Calculated properties

## Pb1 Se3 Sn1 Zn1 (P3m1, no. 156), neutral Se vacancy (next to 3 Pb and 3 Sn), supercell size: 24 atoms, reference: pure elements
PET-OMAD-S (machine-learned potential) results
remark: doubtful: it includes the strain energy of another functional's geometry
formation energy: 1.96 eV

## Mo1 S4 W1 (P-6m2, no. 187), neutral S vacancy (next to 3 Mo), supercell size: 24 atoms, reference: pure elements
DFT-LDA results
remark: doubtful: it includes the strain energy of another functional's geometry
formation energy: 3.43 eV

## Al1 Ga3 N4 (P-43m, no. 215), neutral Al vacancy, supercell size: 32 atoms, reference: pure elements
GGA-PBEsol results
formation energy: 9.32 eV

## TiSnS4 (P-3m1), neutral S vacancy (next to 3 Ti), under -1.2% of biaxial strain in the (0001) plane, 24-atom cell, from the pure elements
DFT-LDA results
remark: doubtful: it includes the strain energy of another functional's geometry
formation energy: 2.72 eV

## bct carbon (I4/mmm, no. 139), neutral F in an interstitial position, supercell size: 32 atoms, reference: pure elements
GGA-PBE results
remark: doubtful: it includes the strain energy of another functional's geometry
formation energy: 8.36 eV

## Mg3Cd3S5Se (P3m1), neutral Se-on-S antisite (site 2 of 5), 36-atom cell, from the pure elements
GGA-PBE results
formation energy: 0.19 eV

## B1 Be2 F2 K1 O3 (R32, no. 155), neutral Li in an interstitial position, supercell size: 36 atoms, reference: pure elements
SevenNet-l3i5 (machine-learned potential) results
formation energy: -0.55 eV

## Pt1 S2 Se2 Ta1 (P-3m1, no. 164), neutral Ta vacancy, supercell size: 24 atoms, reference: pure elements
MACE-MPA-0 (machine-learned potential) results
remark: doubtful: it includes the strain energy of another functional's geometry
formation energy: 2.42 eV

## Au5 Ca1 (F-43m, no. 216), neutral Au vacancy (16-fold site), 24-site supercell, μ_Ca at the Ca-rich limit
r²SCAN results
formation energy: -0.14 eV

## Ge3 Si5 (Amm2, no. 38), neutral Si vacancy (site 3 of 4), +1% equibiaxial strain in (100) ∥ cubic {110}, supercell size: 32 atoms, μ at the Ge-rich limit
r²SCAN results
remark: doubtful: it includes the strain energy of another functional's geometry
formation energy: 3.45 eV

## WTiSi2 (Imm2), neutral Ti vacancy, 32-atom cell, from the pure elements
GGA-PBEsol results
remark: doubtful: it includes the strain energy of another functional's geometry
formation energy: 2.83 eV

## OsAl2 (I4/mmm), neutral O interstitial, under -1.6% of biaxial strain in the (001) plane, 27-atom cell, Os-rich
GGA-PBEsol results
remark: doubtful: it includes the strain energy of another functional's geometry
formation energy: -1.40 eV